First-principles data

DFT-r2SCAN predicts that Zr₂NbN₃ [R3m, rhombohedral] has a bulk elastic modulus of 279 GPa.